Relaxed structures from a DFT study of the reaction O-H* + GaEt3 → O-GaEt2* + C2H6 (first ligand exchange) on hydroxylated α-Al2O3(0001), with 15.3 bridging OH per nm²

They can include metastable forms and reference structures, such as a clean host or a free molecule. Learned potentials proposed many of the starting structures, and made any amorphous part.

A slab (Al49C4GaH30O84), relaxed in r2SCAN+rVV10 with the first 35 atoms held:
168
Lattice="12.5758 0 0 -6.2879 10.891 0 0 0 27.5" pbc="T T F"
Al 0.001 0 6
Al 8.085 1.556 6
Al 3.594 3.112 6
Al -0.897 4.668 6
Al 7.187 6.224 6
Al 2.696 7.78 6
Al -1.796 9.335 6
O 11.002 0.59 6.137
O 1.299 1.069 6.137
O 3.871 1.453 6.137
O 6.511 2.146 6.137
O 9.383 2.625 6.137
O -0.621 3.009 6.137
O 2.019 3.702 6.137
O 4.892 4.181 6.137
O 7.464 4.565 6.137
O -2.472 5.258 6.137
O 0.401 5.737 6.137
O 2.972 6.121 6.137
O 5.612 6.814 6.137
O -4.091 7.293 6.137
O -1.519 7.677 6.137
O 1.121 8.369 6.137
O 3.994 8.848 6.137
O 6.565 9.233 6.137
O -3.37 9.925 6.137
O -0.498 10.404 6.137
O 2.074 10.789 6.137
Al 5.391 1.038 7.002
Al 0.899 2.594 7.002
Al 8.984 4.149 7.002
Al 4.492 5.705 7.002
Al 0.001 7.261 7.002
Al -4.49 8.817 7.002
Al 3.594 10.373 7.002
Al 2.695 0.518 7.279
Al 10.781 2.076 7.282
Al 6.291 3.632 7.281
Al 1.795 5.186 7.281
Al -2.693 6.742 7.281
Al 5.39 8.299 7.282
Al 0.899 9.855 7.279
O 4.277 0.067 8.278
O 6.79 0.56 8.278
O 9.6 0.933 8.279
O -0.216 1.621 8.28
O 2.298 2.117 8.279
O 5.11 2.493 8.279
O 7.869 3.177 8.281
O 10.382 3.67 8.28
O 0.615 4.044 8.284
O 3.378 4.732 8.282
O 5.888 5.225 8.284
O 8.698 5.599 8.28
O -1.117 6.29 8.278
O 1.4 6.781 8.276
O 4.206 7.155 8.282
O 6.969 7.843 8.281
O -3.094 8.338 8.276
O -0.285 8.714 8.274
O 2.482 9.403 8.276
O 4.993 9.894 8.279
O -4.775 10.267 8.277
Al 3.595 3.11 9.139
Al 2.692 7.781 9.145
Al -1.797 9.334 9.148
Al 0.003 0 9.151
Al 8.09 1.556 9.152
Al -0.905 4.668 9.167
Al 7.188 6.22 9.154
Al 5.396 1.036 9.607
Al 0.895 2.599 9.615
Al 8.985 4.15 9.617
Al 4.487 5.708 9.616
Al -0.006 7.268 9.605
Al -4.496 8.812 9.61
Al 3.595 10.374 9.612
O 3.874 1.676 10.447
O 0.198 5.632 10.447
O 1.312 8.272 10.44
O 8.363 0.121 10.463
O 11.187 0.477 10.47
O 1.114 0.962 10.457
O 6.697 2.035 10.468
O 9.199 2.519 10.47
O -0.616 3.229 10.473
O 2.214 3.602 10.48
O 4.699 4.084 10.492
O 7.46 4.786 10.468
O -2.286 5.134 10.476
O 2.97 6.327 10.474
O 5.795 6.698 10.474
O 8.297 7.183 10.465
O -1.521 7.902 10.46
O 3.814 8.739 10.465
O 6.565 9.454 10.464
O -3.187 9.811 10.459
O -0.684 10.3 10.463
Al 2.696 0.509 11.366
Al 10.784 2.078 11.392
Al 6.3 3.628 11.394
Al 1.741 5.197 11.367
Al -2.691 6.728 11.382
Al 5.398 8.293 11.394
Al 0.901 9.85 11.382
Al 12.555 0.02 11.723
Al 8.068 1.572 11.723
Al 3.593 3.109 11.694
Al 7.164 6.239 11.729
Al 2.689 7.806 11.708
Al -1.821 9.35 11.718
Al -0.879 4.678 11.774
O 1.523 6.703 12.505
O 6.94 0.441 12.609
H 4.824 0.594 12.639
O 9.608 1.098 12.571
O -0.418 1.543 12.625
O 2.455 1.996 12.566
H 0.323 2.172 12.636
O 5.12 2.646 12.562
O 7.667 3.094 12.632
O -2.03 3.552 12.63
O 0.653 4.284 12.634
O 6.037 5.105 12.624
O 8.704 5.76 12.57
O -1.328 6.226 12.613
H -0.579 6.845 12.611
O 4.212 7.309 12.579
O 6.767 7.763 12.63
O -2.952 8.223 12.601
H 7.526 8.371 12.649
O -0.28 8.883 12.57
O 2.275 9.319 12.623
O 5.145 9.774 12.612
O -4.764 10.439 12.56
O -2.222 10.877 12.617
H 8.42 3.709 12.657
H 3.021 9.942 12.652
O 3.155 4.587 12.756
H 3.873 5.247 12.841
H 7.333 0.157 13.437
H 2.818 1.682 13.398
H 6.446 4.82 13.446
H -2.564 7.939 13.433
H 5.539 9.496 13.443
H 9.773 1.36 13.476
H 5.301 2.864 13.475
H -1.63 3.265 13.455
H 8.882 6.013 13.476
H 1.606 6.562 13.451
H 4.352 7.607 13.478
H -0.126 9.16 13.473
H -4.58 10.665 13.472
Ga 1.673 4.293 14.177
H 1.239 1.825 14.87
H -0.202 6.803 14.92
H 3.794 1.979 15.034
H 2.359 6.749 15.051
C 1.727 2.684 15.337
C 1.738 5.907 15.383
C 3.133 2.33 15.836
C 0.343 6.403 15.779
H 1.11 2.948 16.204
H -0.269 5.588 16.177
H 3.625 3.195 16.288
H 2.253 5.525 16.273
H 0.379 7.181 16.549
H 3.122 1.537 16.59

A slab (Al49C4GaH30O84), relaxed in r2SCAN+rVV10 with the first 35 atoms held:
168
Lattice="12.5758 0 0 -6.2879 10.891 0 0 0 27.5" pbc="T T F"
Al 0.001 0 6
Al 8.085 1.556 6
Al 3.594 3.112 6
Al -0.897 4.668 6
Al 7.187 6.224 6
Al 2.696 7.78 6
Al -1.796 9.335 6
O 11.002 0.59 6.137
O 1.299 1.069 6.137
O 3.871 1.453 6.137
O 6.511 2.146 6.137
O 9.383 2.625 6.137
O -0.621 3.009 6.137
O 2.019 3.702 6.137
O 4.892 4.181 6.137
O 7.464 4.565 6.137
O -2.472 5.258 6.137
O 0.401 5.737 6.137
O 2.972 6.121 6.137
O 5.612 6.814 6.137
O -4.091 7.293 6.137
O -1.519 7.677 6.137
O 1.121 8.369 6.137
O 3.994 8.848 6.137
O 6.565 9.233 6.137
O -3.37 9.925 6.137
O -0.498 10.404 6.137
O 2.074 10.789 6.137
Al 5.391 1.038 7.002
Al 0.899 2.594 7.002
Al 8.984 4.149 7.002
Al 4.492 5.705 7.002
Al 0.001 7.261 7.002
Al -4.49 8.817 7.002
Al 3.594 10.373 7.002
Al 2.695 0.519 7.282
Al 10.78 2.073 7.28
Al 6.289 3.631 7.281
Al 1.798 5.189 7.282
Al -2.695 6.743 7.279
Al 5.39 8.299 7.282
Al 0.9 9.854 7.28
O 4.275 0.067 8.283
O 6.788 0.559 8.278
O 9.598 0.932 8.278
O -0.213 1.621 8.278
O 2.298 2.12 8.287
O 5.107 2.491 8.284
O 7.868 3.176 8.281
O 10.38 3.67 8.273
O 0.619 4.045 8.282
O 3.378 4.73 8.284
O 5.889 5.222 8.28
O 8.697 5.599 8.278
O -1.117 6.289 8.274
O 1.4 6.784 8.278
O 4.207 7.153 8.28
O 6.972 7.845 8.278
O -3.092 8.339 8.277
O -0.284 8.712 8.279
O 2.476 9.4 8.278
O 4.993 9.894 8.275
O -4.773 10.27 8.279
Al 0.001 0 9.15
Al -0.902 4.666 9.139
Al 7.187 6.223 9.149
Al 8.087 1.552 9.151
Al 3.597 3.112 9.154
Al 2.697 7.781 9.164
Al -1.796 9.333 9.153
Al 5.39 1.033 9.612
Al 0.899 2.598 9.616
Al 8.977 4.147 9.61
Al 4.491 5.708 9.61
Al -0.004 7.267 9.606
Al -4.491 8.816 9.611
Al 3.59 10.368 9.611
O -0.632 3.227 10.446
O 0.2 5.635 10.447
O 8.36 0.118 10.462
O 11.188 0.476 10.463
O 1.117 0.969 10.471
O 3.867 1.676 10.466
O 6.694 2.031 10.467
O 9.194 2.517 10.465
O 2.212 3.604 10.499
O 4.696 4.082 10.494
O 7.46 4.785 10.465
O -2.293 5.142 10.462
O 2.97 6.326 10.464
O 5.806 6.701 10.454
O 8.303 7.186 10.465
O -1.522 7.898 10.461
O 1.305 8.245 10.472
O 3.8 8.74 10.455
O 6.567 9.46 10.458
O -3.184 9.809 10.47
O -0.681 10.295 10.468
Al 2.698 0.506 11.39
Al 10.778 2.067 11.382
Al 6.298 3.624 11.385
Al 1.759 5.222 11.368
Al -2.689 6.737 11.388
Al 5.389 8.305 11.369
Al 0.909 9.842 11.387
Al 12.556 0.021 11.724
Al 8.063 1.569 11.724
Al 3.573 3.106 11.729
Al -0.927 4.673 11.7
Al 7.166 6.25 11.718
Al -1.809 9.346 11.725
Al 2.657 7.761 11.761
O 0.628 4.185 12.516
O 4.254 7.331 12.509
O 6.94 0.435 12.611
H 4.835 0.584 12.646
O 9.605 1.097 12.564
O -0.423 1.544 12.623
O 2.459 1.991 12.628
H 0.321 2.17 12.636
O 5.125 2.643 12.561
O 7.661 3.096 12.628
O -2.045 3.55 12.603
O 6.032 5.115 12.609
H 4.09 5.169 12.642
O 8.705 5.764 12.566
O -1.307 6.192 12.62
H -0.544 6.796 12.65
O 6.767 7.769 12.62
O -2.932 8.213 12.613
O -0.265 8.863 12.563
O 2.276 9.312 12.627
O 5.137 9.786 12.599
H 3.041 9.912 12.637
O -4.766 10.433 12.568
O -2.213 10.868 12.628
H 8.417 3.707 12.652
O 1.642 6.592 12.678
H 7.52 8.383 12.651
O 3.268 4.638 12.755
H 7.335 0.145 13.437
H 2.864 1.687 13.444
H -1.658 3.268 13.436
H 0.663 4.459 13.439
H 6.419 4.831 13.441
H 4.458 7.486 13.429
H -2.54 7.931 13.442
H 5.496 9.49 13.439
H 9.781 1.336 13.473
H 5.315 2.846 13.476
H 8.872 6.019 13.473
H -0.082 9.088 13.474
H -4.608 10.683 13.478
Ga 2.367 5.799 14.204
H 1.257 2.755 14.833
H 4.79 6.464 14.93
H 3.465 8.7 14.892
H -0.007 4.944 15.051
C 1.037 4.855 15.375
C 3.788 6.577 15.358
C 1.382 3.399 15.706
C 3.523 8.035 15.759
H 2.421 3.301 16.034
H 1.091 5.457 16.291
H 3.789 5.954 16.26
H 2.564 8.13 16.276
H 4.29 8.426 16.434
H 0.754 2.995 16.506

A slab (Al49C4GaH30O84), relaxed in r2SCAN+rVV10 with the first 35 atoms held:
168
Lattice="12.5758 0 0 -6.2879 10.891 0 0 0 25" pbc="T T F"
Al 0.001 0 6
Al 8.085 1.556 6
Al 3.594 3.112 6
Al -0.897 4.668 6
Al 7.187 6.224 6
Al 2.696 7.78 6
Al -1.796 9.335 6
O 11.002 0.59 6.137
O 1.299 1.069 6.137
O 3.871 1.453 6.137
O 6.511 2.146 6.137
O 9.383 2.625 6.137
O -0.621 3.009 6.137
O 2.019 3.702 6.137
O 4.892 4.181 6.137
O 7.464 4.565 6.137
O -2.472 5.258 6.137
O 0.401 5.737 6.137
O 2.972 6.121 6.137
O 5.612 6.814 6.137
O -4.091 7.293 6.137
O -1.519 7.677 6.137
O 1.121 8.369 6.137
O 3.994 8.848 6.137
O 6.565 9.233 6.137
O -3.37 9.925 6.137
O -0.498 10.404 6.137
O 2.074 10.789 6.137
Al 5.391 1.038 7.002
Al 0.899 2.594 7.002
Al 8.984 4.149 7.002
Al 4.492 5.705 7.002
Al 0.001 7.261 7.002
Al -4.49 8.817 7.002
Al 3.594 10.373 7.002
Al 2.695 0.518 7.279
Al 10.781 2.076 7.282
Al 6.291 3.632 7.281
Al 1.795 5.186 7.281
Al -2.693 6.742 7.281
Al 5.391 8.299 7.282
Al 0.899 9.854 7.279
O 4.277 0.067 8.278
O 6.79 0.561 8.278
O 9.6 0.933 8.279
O -0.215 1.621 8.28
O 2.298 2.117 8.279
O 5.109 2.493 8.279
O 7.869 3.177 8.281
O 10.382 3.67 8.28
O 0.615 4.044 8.284
O 3.378 4.732 8.282
O 5.888 5.225 8.284
O 8.698 5.599 8.28
O -1.117 6.29 8.278
O 1.4 6.781 8.276
O 4.207 7.155 8.282
O 6.969 7.843 8.282
O -3.094 8.338 8.277
O -0.285 8.714 8.274
O 2.482 9.403 8.276
O 4.993 9.894 8.279
O -4.775 10.267 8.277
Al 3.595 3.111 9.139
Al 2.692 7.781 9.145
Al -1.796 9.334 9.148
Al 0.003 0 9.15
Al 8.091 1.556 9.152
Al -0.904 4.668 9.167
Al 7.188 6.22 9.154
Al 5.396 1.036 9.607
Al 0.895 2.599 9.615
Al 8.985 4.15 9.616
Al 4.488 5.708 9.616
Al -0.005 7.268 9.605
Al -4.495 8.812 9.61
Al 3.595 10.373 9.612
O 3.874 1.676 10.447
O 0.198 5.632 10.446
O 1.312 8.271 10.44
O 8.363 0.121 10.463
O 11.187 0.477 10.469
O 1.114 0.963 10.457
O 6.697 2.035 10.468
O 9.199 2.519 10.47
O -0.617 3.229 10.472
O 2.214 3.602 10.479
O 4.7 4.084 10.492
O 7.46 4.786 10.468
O -2.286 5.134 10.475
O 2.97 6.327 10.475
O 5.796 6.698 10.474
O 8.298 7.183 10.465
O -1.521 7.902 10.459
O 3.815 8.739 10.465
O 6.566 9.454 10.464
O -3.186 9.811 10.459
O -0.684 10.3 10.463
Al 2.696 0.509 11.366
Al 10.784 2.077 11.392
Al 6.301 3.629 11.394
Al 1.741 5.197 11.366
Al -2.691 6.728 11.382
Al 5.398 8.293 11.394
Al 0.901 9.849 11.382
Al 12.555 0.02 11.723
Al 8.068 1.572 11.723
Al 3.594 3.11 11.694
Al 7.164 6.24 11.729
Al 2.689 7.806 11.709
Al -1.821 9.35 11.718
Al -0.879 4.678 11.773
O 1.524 6.701 12.506
O 6.94 0.441 12.609
H 4.825 0.594 12.64
O 9.608 1.098 12.571
O -0.418 1.543 12.624
O 2.455 1.997 12.565
H 0.323 2.172 12.634
O 5.121 2.646 12.563
O 7.668 3.094 12.631
O -2.03 3.552 12.631
O 0.652 4.283 12.633
O 6.038 5.104 12.625
O 8.705 5.761 12.57
O -1.328 6.226 12.612
H -0.578 6.845 12.61
O 4.213 7.309 12.579
O 6.767 7.763 12.63
O -2.952 8.223 12.602
H 7.526 8.371 12.649
O -0.28 8.883 12.57
O 2.275 9.318 12.623
O 5.145 9.774 12.612
O -4.764 10.439 12.561
O -2.222 10.877 12.617
H 8.422 3.708 12.657
H 3.021 9.942 12.652
O 3.155 4.587 12.756
H 3.873 5.247 12.842
H 7.333 0.157 13.437
H 2.816 1.685 13.398
H 6.448 4.817 13.444
H -2.564 7.94 13.433
H 5.539 9.496 13.442
H 9.773 1.361 13.476
H 5.297 2.87 13.476
H -1.629 3.264 13.455
H 8.883 6.014 13.476
H 1.606 6.56 13.452
H 4.353 7.606 13.478
H -0.127 9.161 13.472
H -4.581 10.666 13.472
Ga 1.67 4.288 14.176
H 1.225 1.82 14.861
H -0.217 6.787 14.908
H 3.775 1.939 15.045
H 2.339 6.746 15.063
C 1.717 2.675 15.332
C 1.722 5.897 15.386
C 3.116 2.308 15.839
C 0.318 6.38 15.77
H -0.294 5.556 16.148
H 1.096 2.942 16.196
H 3.62 3.173 16.283
H 2.231 5.516 16.279
H 0.339 7.148 16.549
H 3.092 1.526 16.603

A slab (Al49C4GaH30O84), relaxed in r2SCAN+rVV10 with the first 35 atoms held:
168
Lattice="12.5758 0 0 -6.2879 10.891 0 0 0 25" pbc="T T F"
Al 0.001 0 6
Al 8.085 1.556 6
Al 3.594 3.112 6
Al -0.897 4.668 6
Al 7.187 6.224 6
Al 2.696 7.78 6
Al -1.796 9.335 6
O 11.002 0.59 6.137
O 1.299 1.069 6.137
O 3.871 1.453 6.137
O 6.511 2.146 6.137
O 9.383 2.625 6.137
O -0.621 3.009 6.137
O 2.019 3.702 6.137
O 4.892 4.181 6.137
O 7.464 4.565 6.137
O -2.472 5.258 6.137
O 0.401 5.737 6.137
O 2.972 6.121 6.137
O 5.612 6.814 6.137
O -4.091 7.293 6.137
O -1.519 7.677 6.137
O 1.121 8.369 6.137
O 3.994 8.848 6.137
O 6.565 9.233 6.137
O -3.37 9.925 6.137
O -0.498 10.404 6.137
O 2.074 10.789 6.137
Al 5.391 1.038 7.002
Al 0.899 2.594 7.002
Al 8.984 4.149 7.002
Al 4.492 5.705 7.002
Al 0.001 7.261 7.002
Al -4.49 8.817 7.002
Al 3.594 10.373 7.002
Al 2.695 0.519 7.282
Al 10.78 2.073 7.28
Al 6.289 3.631 7.281
Al 1.798 5.189 7.282
Al -2.695 6.743 7.279
Al 5.39 8.299 7.282
Al 0.9 9.853 7.28
O 4.275 0.067 8.283
O 6.788 0.559 8.278
O 9.598 0.932 8.278
O -0.213 1.621 8.278
O 2.298 2.12 8.287
O 5.107 2.491 8.285
O 7.868 3.176 8.281
O 10.38 3.67 8.273
O 0.619 4.045 8.282
O 3.378 4.73 8.284
O 5.889 5.222 8.28
O 8.697 5.599 8.278
O -1.117 6.289 8.274
O 1.4 6.784 8.278
O 4.207 7.153 8.28
O 6.972 7.845 8.278
O -3.092 8.339 8.277
O -0.284 8.712 8.279
O 2.476 9.4 8.279
O 4.993 9.894 8.275
O -4.773 10.27 8.279
Al 0.001 0 9.15
Al -0.902 4.666 9.139
Al 7.187 6.222 9.149
Al 8.087 1.552 9.151
Al 3.597 3.112 9.154
Al 2.697 7.781 9.164
Al -1.796 9.333 9.153
Al 5.39 1.033 9.612
Al 0.899 2.598 9.616
Al 8.977 4.147 9.61
Al 4.491 5.708 9.61
Al -0.004 7.267 9.606
Al -4.491 8.816 9.61
Al 3.59 10.368 9.611
O -0.632 3.227 10.446
O 0.2 5.635 10.447
O 8.36 0.118 10.462
O 11.188 0.476 10.463
O 1.117 0.969 10.47
O 3.867 1.675 10.466
O 6.694 2.031 10.467
O 9.194 2.517 10.465
O 2.212 3.604 10.499
O 4.696 4.082 10.494
O 7.46 4.785 10.465
O -2.293 5.142 10.462
O 2.97 6.326 10.464
O 5.806 6.701 10.454
O 8.303 7.186 10.465
O -1.522 7.898 10.461
O 1.305 8.245 10.472
O 3.8 8.74 10.455
O 6.567 9.46 10.458
O -3.184 9.809 10.47
O -0.681 10.295 10.468
Al 2.698 0.506 11.39
Al 10.778 2.067 11.382
Al 6.298 3.624 11.385
Al 1.759 5.222 11.368
Al -2.689 6.737 11.388
Al 5.389 8.305 11.369
Al 0.909 9.842 11.387
Al 12.556 0.021 11.724
Al 8.063 1.569 11.724
Al 3.573 3.106 11.729
Al -0.927 4.673 11.701
Al 7.166 6.25 11.718
Al -1.809 9.346 11.725
Al 2.657 7.761 11.761
O 0.628 4.185 12.516
O 4.254 7.331 12.509
O 6.94 0.435 12.611
H 4.835 0.584 12.646
O 9.605 1.097 12.564
O -0.423 1.544 12.623
O 2.459 1.991 12.628
H 0.321 2.17 12.636
O 5.125 2.643 12.561
O 7.661 3.096 12.628
O -2.045 3.55 12.603
O 6.032 5.114 12.609
H 4.09 5.169 12.642
O 8.705 5.764 12.566
O -1.307 6.192 12.62
H -0.544 6.796 12.65
O 6.767 7.769 12.62
O -2.932 8.213 12.613
O -0.265 8.863 12.563
O 2.276 9.312 12.627
O 5.137 9.786 12.599
H 3.041 9.912 12.637
O -4.766 10.433 12.568
O -2.213 10.868 12.628
H 8.417 3.707 12.652
O 1.642 6.592 12.679
H 7.52 8.383 12.651
O 3.269 4.638 12.755
H 7.335 0.145 13.437
H 2.864 1.687 13.444
H -1.658 3.268 13.436
H 0.663 4.459 13.439
H 6.419 4.831 13.441
H 4.458 7.486 13.429
H -2.54 7.931 13.442
H 5.496 9.49 13.439
H 9.781 1.336 13.473
H 5.315 2.846 13.476
H 8.872 6.019 13.473
H -0.082 9.088 13.474
H -4.608 10.683 13.478
Ga 2.367 5.799 14.204
H 1.257 2.755 14.833
H 4.791 6.462 14.929
H 3.467 8.699 14.893
H -0.007 4.944 15.051
C 1.037 4.855 15.375
C 3.789 6.576 15.358
C 1.382 3.399 15.706
C 3.524 8.033 15.76
H 2.422 3.301 16.034
H 1.091 5.457 16.291
H 3.79 5.952 16.259
H 2.565 8.128 16.277
H 4.292 8.423 16.435
H 0.755 2.994 16.506
